Simulation summary

Q: What does harmonic transition-state theory on r2SCAN+rVV10//rev-vdW-DF2 give for SiCl* → Cl* + Si* on the Si-terminated C54-TiSi2(111) surface (remark: the same calculation in rev-vdW-DF2 missed its lab check on barriers)?
A: The log10 of the forward rate constant in s⁻¹ (200 °C) is 7.1, the log10 of the forward rate constant in s⁻¹ (300 °C) is 8.1 and the log10 of the forward rate constant in s⁻¹ (400 °C) is 8.8.

Q: What does PBEsol give for a monolayer of GeSe isostructural with SnS (relaxed from a polar start) (remark: not checked against measurements)?
A: The valence band maximum relative to the vacuum above is -4.313 eV and the conduction band minimum relative to the vacuum above is -3.446 eV.

Q: What does r2SCAN+rVV10 give for the etch step *WO + *O → WO2(g) (the W is an adatom, and takes O from the terrace) on W(110) bearing 8.0 terrace O per nm² (1.13 nm² cell)?
A: The W-O distance at the transition state (a bond that the reaction forms) is 2.94 Å, the W-O distance at the transition state (a bond that the reaction breaks, shorter of two) is 2.01 Å, the W-O distance at the transition state (a bond that the reaction breaks, longer of two) is 2.12 Å and the lower bound on the transition state's imaginary frequency is 41 cm-1.

Q: What does r2SCAN give for an O atom (bonded to 1 In, 1 Ga and 1 Zn; 3.56 Å from the defect) at an O vacancy (charge 0; the missing O was bonded to 1 Ga and 3 Zn; nearest metals Ga at 1.6 Å, Zn at 1.7 Å, Zn at 2.5 Å, Zn at 2.6 Å and Zn at 3.7 Å) in amorphous InGaZnO4 of low density (5.24 g/cm³) (remark: such values missed their lab check; a learned potential made the glass)?
A: The quadrupole coupling C_Q of ¹⁷O is 4.82 MHz and the field-gradient asymmetry η is 0.18.

Task: estimate the r2SCAN on PBEsol geometries result for randomly placed Ni atoms on Si sites in NiSi [Pnma] (3.1 per 100 lattice sites, or 6% of the Si sites) (remark: a cell changed shape, which a film might not allow).
Answer: density of states at the Fermi level 0.29 states/(eV atom)

Q: What does scalar-relativistic r2SCAN give for an isolated system of one neutral krypton atom and one neutral lead atom (lowest electronic state found, relative to the separate atoms) (remark: not checked against measurements; lacks spin-orbit coupling, which matters here)?
A: The interaction energy (1.8 Å apart) is 13.38 eV, the interaction energy (2 Å apart) is 6.498 eV, the interaction energy (2.2 Å apart) is 3.059 eV, the interaction energy (2.4 Å apart) is 1.348 eV, the interaction energy (2.6 Å apart) is 0.518 eV and the interaction energy (2.8 Å apart) is 0.135 eV.

Q: What does r2SCAN+rVV10 on r2SCAN geometries give for brittle cleavage along a (111) sheet of Mg solutes occupying Rh lattice sites in Rh [Fm-3m, #225] (4.0 Mg per nm² or 1 per 4 primitive cells of the plane, neutral cell, cut between atomic planes 2.19 Å apart) (remark: not checked against measurements)?
A: The relaxed work of separation (both faces together) is 4.99 J/m².

Task: estimate the r2SCAN+rVV10//rev-vdW-DF2 result for the reaction Sc(acac)2* → Sc(acac)* + acac* on Sc/Si-terminated ScSi(010) (axes c < a < b) (acac: acetylacetonate) (remark: this method puts whole depositions too far uphill; the program warned about an electronic state).
Answer: reaction energy (each species adsorbed separately) 1.86 eV

Task: estimate the CCSD(T)//ωB97X-D3(BJ) result for the AsCl⁻ + F dissociation channel of electron attachment to an isolated AsFCl molecule (remark: not checked against measurements).
Answer: thermochemical threshold energy at 0 K 3.04 eV

Q: What does r2SCAN+rVV10 give for one Al atom on a free-standing trigonal-prismatic (1H) MoTe2 monolayer lacking one Te atom in the upper face and the Te atom directly beneath it (at the transition state for passing through)?
A: The distance from the sheet's mid-plane is 0.56 Å, the Bader charge of Al is 1.22 e, the Hirshfeld moment of Al is 0.02 μB, the net spin moment is 1 μB, the shortest Al-Mo distance is 2.45 Å and the deformation energy of the sheet is 2.59 eV.

Task: estimate the r2SCAN result for Ta at an interstitial site (Ta(i)) in B4C [Cm, #8] (remark: the spin is unsure; a lower state may be missing).
Answer: unpaired electrons (charge +3) 0.0, unpaired electrons (charge +1) 0.0, unpaired electrons (charge 0) 1, unpaired electrons (charge -1) 0.0, unpaired electrons (charge -3) 0.0 and local moment on the Ta atom (charge 0, in its PAW sphere) 0.06 μB

Task: estimate the harmonic transition-state theory on r2SCAN+rVV10//rev-vdW-DF2 result for the reaction C2H6* → C2H5* + H* on Pt(111) (remark: the same calculation in rev-vdW-DF2 missed its lab check on barriers).
Answer: log10 of the forward rate constant in s⁻¹ (200 °C) 7.4, log10 of the forward rate constant in s⁻¹ (300 °C) 8.2, log10 of the forward rate constant in s⁻¹ (400 °C) 8.7, log10 of the backward rate constant in s⁻¹ (300 °C, per site at unit coverages) 5.4 and log10 of the reaction probability per collision from the gas (300 °C) -2.6